First-principles data

amorphous SiO2 with 4.1 OH/nm², band of the O-H stretch of weakly hydrogen-bonded OH bonded to Hf and Si (one mode per cell) at the reacting site before the step O-H* + (O)2HfCl2* → (O)3HfCl* + HCl (earlier: HfCl4 binds at O-H and loses Cl as HCl, then the grafted group loses Cl as HCl to another O-H), 1.5 nm² cell
functional: PBEsol
remark: such values missed their lab check in r2SCAN+rVV10; one small patch, and a learned potential made the glass
harmonic wavenumber: 3455 cm-1